DFT results

Compound, System, Theory, Remark, "Intrinsic coercive field from the maximum slope of the switching path, forward [MV/cm]", "Ideal coercive field from the steepest point of the switching energy profile, backward [MV/cm]"
"w-GaN:Sc with Sc at 25% of cation sites, located in every other (0001) cation plane", "stress-free, Ga36Sc12N48 cell, uniform polarization reversal through the layered hexagonal structure", DFT (PBEsol), the same calculation in r2SCAN+rVV10 missed its lab check; real films switch at far lower fields, 28.3, 28.4